Computed values

formula; symmetry; method; remark; magnetization M [Bohr magnetons per atom]; expt.
corundum-type vanadium sesquioxide; -; r²SCAN+rVV10; -; 0.00; -
CaPdPtGe2; I-4m2; r²SCAN; -; 0.00; -
CaMgGaP2; R-3m; r²SCAN+rVV10; -; 0.00; -
Na2BaPb; Pmmn; r²SCAN+rVV10; -; 0.00; -
KMo3O9; C2/m; r²SCAN+U; -; 0.00; -
monoclinic titanium monoxide; -; r²SCAN+rVV10; the magnetic order is undecided; 0.00; -
Sr3(BO3)P; P63/mmc; r²SCAN; -; 0.00; -
Li9Y; P4/mmm; r²SCAN; -; 0.00; -
La7Cu; P-6m2; r²SCAN; the magnetic order is undecided; 0.13; -
Li2HgZn; Fm-3m; r²SCAN+rVV10; -; 0.00; -
AgBiF4; R-3m; r²SCAN; -; 0.00; -
PbLu2F8; C2/m; r²SCAN; -; 0.00; -
FeAlO3; R3c; r²SCAN+U; -; 0.00; FeAlO3 (orthorhombic, Pna21): saturation moment per atom 0.08 μB (powder, approximate, spontaneous magnetization per Fe)
HfSe2S; P21/m; r²SCAN+D4; -; 0.00; -
sodium tellurite; Cc; r²SCAN+rVV10; -; 0.00; -
WGeSi; P4/nmm; r²SCAN; -; 0.00; -